DFT results

r2SCAN meta-GGA predicts that wz-AlN with a cation-site Fe concentration of 4.17% (stress-free, one quasi-random Al46Fe2N48 cell) has a piezoelectrically stiffened longitudinal sound velocity along the c axis of 10.95 km s⁻¹. r²SCAN+rVV10 gives wurtzite AlN with 8.33% Zn and 8.33% Zr on the cation sublattice ((0001) film at 0% biaxial strain, one quasi-random Al40Zn4Zr4N48 cell) (remark: not checked against measurements) a piezoelectrically stiffened longitudinal sound velocity along the c axis of 9.65 km s⁻¹. r²SCAN+rVV10 gives Ti-doped wurtzite Zn0.67Mg0.33O with Ti on 2.08% of cation sites and charge-compensating vacancies on 2.08% of cation sites (stress-free, one quasi-random Zn30Mg16TiO48 cell) (remark: not checked against measurements) a piezoelectrically stiffened longitudinal sound velocity along the c axis of 6.48 km s⁻¹. DFT-LDA gives wz-Al0.83Sc0.17N with a cation-site Gd concentration of 2.08% (stress-free, one quasi-random Al39Sc8GdN48 cell) a piezoelectrically stiffened longitudinal sound velocity along the c axis of 9.30 km s⁻¹. r2SCAN meta-GGA gives wurtzite AlN with 25% Mg and 25% Si on the cation sublattice (stress-free, one quasi-random Al24Mg12Si12N48 cell) a piezoelectrically stiffened longitudinal sound velocity along the c axis of 10.62 km s⁻¹. HSE06 hybrid DFT predicts that wurtzite Al0.83Sc0.17N with Lu on 8.33% of the cation sites (stress-free, one quasi-random Al36Sc8Lu4N48 cell) has a piezoelectrically stiffened longitudinal sound velocity along the c axis of 8.45 km s⁻¹. DFT-LDA predicts that wurtzite AlN alloyed with In at 16.7% of cation sites, where In-containing and In-free basal cation planes alternate (stress-free, Al40In8N48 cell) has a piezoelectrically stiffened longitudinal sound velocity along the c axis of 9.52 km s⁻¹. DFT (PBEsol) gives wurtzite ZnO with Mg on 66.7% of the cation sites ((0001) film at 0% biaxial strain, one quasi-random Mg32Zn16O48 cell) (remark: not checked against measurements) a piezoelectrically stiffened longitudinal sound velocity along the c axis of 7.15 km s⁻¹. HSE06 hybrid DFT predicts that wurtzite AlN co-doped with Ti on 8.33% of cation sites and C on 8.33% of anion sites (stress-free, one quasi-random Al44Ti4C4N44 cell) has a piezoelectrically stiffened longitudinal sound velocity along the c axis of 10.41 km s⁻¹. r2SCAN meta-GGA predicts that wurtzite AlN with 4.17% Sr and 4.17% Si on the cation sublattice (stress-free, one quasi-random Al44Sr2Si2N48 cell) has a piezoelectrically stiffened longitudinal sound velocity along the c axis of 10.65 km s⁻¹. DFT-LDA predicts that wurtzite GaN with 4.17% Li and 8.33% Si on the cation sublattice (stress-free, one quasi-random Ga42Si4Li2N48 cell) (remark: not checked against measurements) has a piezoelectrically stiffened longitudinal sound velocity along the c axis of 8.27 km s⁻¹. DFT-LDA predicts that wurtzite ZnO with Be on 25% of the cation sites (stress-free, one quasi-random Zn36Be12O48 cell) (remark: not checked against measurements) has a piezoelectrically stiffened longitudinal sound velocity along the c axis of 7.12 km s⁻¹. r2SCAN meta-GGA gives wurtzite GaN with 8.33% Ca and 8.33% Zr on the cation sublattice ((0001) film at -2% biaxial strain, one quasi-random Ga40Ca4Zr4N48 cell) (remark: not checked against measurements) a piezoelectrically stiffened longitudinal sound velocity along the c axis of 7.59 km s⁻¹. DFT (PBEsol) predicts that wz-GaN with a cation-site Sc concentration of 33.3% ((0001) film at +1% biaxial strain, one quasi-random Ga32Sc16N48 cell) (remark: not checked against measurements) has a piezoelectrically stiffened longitudinal sound velocity along the c axis of 6.76 km s⁻¹. r²SCAN+rVV10 predicts that wz-AlN with a cation-site Sc concentration of 16.7% ((0001) film at +3% biaxial strain, one quasi-random Al40Sc8N48 cell) (remark: not checked against measurements) has a piezoelectrically stiffened longitudinal sound velocity along the c axis of 9.28 km s⁻¹. DFT (PBEsol) gives wz-GaN with a cation-site Lu concentration of 16.7% ((0001) film at -2% biaxial strain, one quasi-random Ga40Lu8N48 cell) (remark: not checked against measurements) a piezoelectrically stiffened longitudinal sound velocity along the c axis of 6.76 km s⁻¹. DFT-LDA predicts that wz-GaN with a cation-site Lu concentration of 8.33% ((0001) film at -1% biaxial strain, one quasi-random Ga44Lu4N48 cell) (remark: not checked against measurements) has a piezoelectrically stiffened longitudinal sound velocity along the c axis of 7.42 km s⁻¹. HSE06 hybrid DFT gives Ce-doped wurtzite Zn0.67Mg0.33O with Ce on 2.08% of cation sites and charge-compensating vacancies on 2.08% of cation sites (stress-free, one quasi-random Zn30Mg16CeO48 cell) (remark: not checked against measurements) a piezoelectrically stiffened longitudinal sound velocity along the c axis of 6.73 km s⁻¹. r2SCAN meta-GGA gives Zr-doped wurtzite Al0.75Sc0.25N with Zr on 6.25% of cation sites and charge-compensating vacancies on 2.08% of cation sites ((0001) film at +2% biaxial strain, one quasi-random Al32Sc12Zr3N48 cell) (remark: not checked against measurements) a piezoelectrically stiffened longitudinal sound velocity along the c axis of 8.45 km s⁻¹. r2SCAN meta-GGA gives wz-AlN with a cation-site Lu concentration of 8.33% (stress-free, one quasi-random Al44Lu4N48 cell) a piezoelectrically stiffened longitudinal sound velocity along the c axis of 9.41 km s⁻¹. r²SCAN+rVV10 gives wurtzite AlN with Zn on 12.5% of the cation sites and W on 4.17% of the cation sites (stress-free, one quasi-random Al40Zn6W2N48 cell) a piezoelectrically stiffened longitudinal sound velocity along the c axis of 9.28 km s⁻¹. DFT (PBEsol) gives wz-ZnO with a cation-site Be concentration of 25% ((0001) film at +1% biaxial strain, one quasi-random Zn36Be12O48 cell) (remark: not checked against measurements) a piezoelectrically stiffened longitudinal sound velocity along the c axis of 6.78 km s⁻¹. DFT-LDA gives wz-GaN with a cation-site Y concentration of 16.7% (stress-free, one quasi-random Ga40Y8N48 cell) (remark: not checked against measurements) a piezoelectrically stiffened longitudinal sound velocity along the c axis of 7.07 km s⁻¹. r²SCAN+rVV10 predicts that wz-GaN with a cation-site Y concentration of 8.33% ((0001) film at 0% biaxial strain, one quasi-random Ga44Y4N48 cell) (remark: not checked against measurements) has a piezoelectrically stiffened longitudinal sound velocity along the c axis of 7.57 km s⁻¹.